Computed values

According to rev-vdW-DF2//r²SCAN+rVV10, m-HfO2(001) with 7.6 bridging OH nm⁻², after F substitution of 0.9 OH nm⁻² (A = 1.05 nm² per surface cell) has a ΔE_vac vs. the unmodified surface (referenced to the potential deep in the slab) of 0.15 eV. At the r²SCAN+rVV10 level, the fluorinated wurtzite ZnO(0001) surface with an initial bridging F coverage of 5.6 nm⁻² and 1.8 O atoms per nm² each replaced by 2 F atoms (A = 1.08 nm² per surface cell) (remark: a rebuilt layer, which a real surface needn't reach; the polar slab has an unscreened field) shows a ΔE_vac vs. the unmodified surface (referenced to the potential deep in the slab) of 0.35 eV. At the RPBE//r²SCAN+rVV10 level, originally adsorbate-free Si(100) with buckled dimer rows in p(2×2) order, with 3.4 HBr nm⁻² added by adsorption (A = 1.18 nm² per surface cell) (remark: r2SCAN+rVV10 missed its lab check on level shifts) shows a ΔE_vac vs. the unmodified surface (referenced to the potential deep in the slab) of 0.27 eV. At the HSE06//r²SCAN+rVV10 level, initially bare (110)-oriented rutile TiO2 after a surface uptake of 5.2 × 10¹⁴ HF/cm² (A = 1.15 nm² per surface cell) (remark: a rebuilt layer, which a real surface needn't reach; sensitive to the slab's thickness) shows a ΔE_vac vs. the unmodified surface (referenced to the potential deep in the slab) of -0.05 eV. According to RPBE//r²SCAN+rVV10, H-covered AlN(10-10) at a coverage of 8.6 H atoms/nm², starting from the clean surface (A = 0.93 nm² per surface cell) has a ΔE_vac vs. the unmodified surface (referenced to the potential deep in the slab) of 0.81 eV. At the rev-vdW-DF2//r²SCAN+rVV10 level, initially clean beta-Si3N4(10-10) after adsorption of 3.0 × 10¹⁴ HCl molecules/cm² (A = 1.32 nm² per surface cell) (remark: a rebuilt layer, which a real surface needn't reach) shows a ΔE_vac vs. the unmodified surface (referenced to the potential deep in the slab) of -0.44 eV. According to RPBE//r²SCAN+rVV10, fluorinated α-Al2O3 (0001) slab, 15.3 bridging F per nm², 4.4 O per nm² replaced by 2 F each (A = 1.37 nm² per surface cell) (remark: a rebuilt layer, which a real surface needn't reach) has a ΔE_vac vs. the unmodified surface (referenced to the potential deep in the slab) of 0.91 eV.